[r²SCAN+D4] ZrCl3 (P21/m): calculated least direct gap = 1.07 eV
[GGA-PBE] BaZrN2 (P4/nmm): volume = 18 Å³/atom
[r²SCAN] monoclinic ReO2 (P21/c): density = 11.16 g/cm³, energy above competing phases = 92 meV/atom, cohesive energy = 5.96 eV/atom, states at Fermi level = 0.44 per eV per atom; vs experimental value: density 11.4 g/cm³ (distorted rutile)
[r²SCAN] Co4RhH (I4/m): energy of formation = 0.1 eV/atom
[rev-vdW-DF2] SiH3F (Cmc21): energy of formation = -0.8 eV/atom
[GW (G0W0@r²SCAN)] KOCN (R3m), start: r²SCAN: calculated band gap = 8.1 eV
[r²SCAN] YPdPt2 (P4/mmm): density = 14.14 g/cm³, energy above competing phases = -5 meV/atom, cohesive energy = 5.91 eV/atom, states at Fermi level = 0.61 per eV per atom
[r²SCAN+rVV10] Y3Mn4ZnGa (C2/m): density = 5.89 g/cm³, cohesive energy = 3.76 eV/atom, states at Fermi level = 0.733 per eV per atom